Crystal & Space group & System & Functional & Remark & Result \\
\hline
ordered Hf$_{0.5}$Zr$_{0.5}$O$_2$ & Pc, monoclinic & nitrogen at an interstitial site (N$_\text{i}$), net spin 0 μB at charge +1 and 1 μB at charge 0 & HSE06 & the host also self-traps holes; such energies were too low in their lab check & vertical PL energy, valence band hole captured by the defect at q = 0 0.49 eV \\
ordered In$_{0.5}$Al$_{0.5}$P & P$\bar{4}$m2, tetragonal & carbon incorporated on the aluminum sublattice (C$_\text{Al}$), with the pure elements as reservoirs & r²SCAN with HSE06 band edges & not checked against measurements & defect formation energy E^f for a mid-gap Fermi level 5.58 eV; stable charge state q at midgap E$_F$ 1 e \\
molybdenum thermal ALD on the Mo(111) surface by alternating MoOCl$_4$ and Si$_2$H$_6$ pulses & - & doses: 10 Pa for 2 s then 100 Pa for 10 s, with 5 s purges & a mean-field microkinetic model on RPBE//rev-vdW-DF2 (worse than guessing on published processes) & this model missed its lab check; some by-products' volatility is assumed; etching; that may be false, as this functional puts deposition too far uphill & net per-cycle Mo growth at 300 °C -88 atoms/nm²; net per-cycle Mo growth at 400 °C -5000 atoms/nm² \\
zinc-blende InAs & F-43m & La on In's site, neutral, 1e20 defects/cm³, 300 K, relaxation-time approximation & r²SCAN + T-matrix and Boltzmann transport & this method missed its lab check; the host's gap nearly or wholly closes in this functional & frequency below which phonons carry 50% of the heat 1.3 THz; phonon MFP at 50% thermal conductivity accumulation 110 nm \\
BN & F$\bar{4}$3m, cubic & N recoil, bonded to 4 B, 184-atom cell at 0 K, kicked along [-0.08 -1 -0.75], 33° from pointing at a bonded neighbour, on a line that passes 0.4 Å from the N atom 2.5 Å ahead, one trajectory after a recoil of 32.6 eV & r²SCAN molecular dynamics & - & PKA displacement magnitude Δr(t = 2.66 fs) 0.54 Å; PKA displacement magnitude Δr(t = 3.75 fs) 0.74 Å; PKA displacement magnitude Δr(t = 5.54 fs) 1.00 Å; PKA displacement magnitude Δr(t = 7.7 fs) 1.27 Å; PKA displacement magnitude Δr(t = 12.05 fs) 1.70 Å; PKA displacement magnitude Δr(t = 18.26 fs) 2.11 Å \\
a-HfO$_2$/a-In$_2$O$_3$ interface with a nearby oxygen vacancy & - & 2.0 Å into the amorphous HfO2 from interface 1, at a site bonded to 3 Hf + 1 In, Fermi level at the VBM of amorphous In2O3, against O2 molecules & HSE06 & one site in one model; a lower state of another sort isn't counted; not converged with the cell's size; a lower structure may be missing; not checked against measurements & E^f (q = +2) -1.85 eV \\
H$_2$O adsorbate on Rh(111) with an existing adlayer of 1.9 C5H4Me per nm² & - & 1.57 nm² cell & rev-vdW-DF2 & - & longest O-H bond length in the adsorbate 0.99 Å \\
α-cristobalite SiO$_2$(101) surface with 4.9 single silanols/nm² & - & etch step (*O)3Si(CH3) + CF3(g) → (*O)3Si(CH2•) + CHF3(g) (CF3• taking H), 1.63 nm² cell & HSE06-D3(BJ)//r²SCAN+rVV10 with a CCSD(T) cluster correction & this method missed its lab check on barriers; a barrierless path may exist; semilocal DFT tends to lower or remove radicals' barriers & reaction barrier measured from the adsorbed initial state 0.68 eV; E$_{TS}$ (relative to separated reactants) 0.48 eV; reverse barrier from the adsorbed products 0.93 eV; overall E$_a$ (max. rise from any state to a later one, incl. desorption) 0.68 eV \\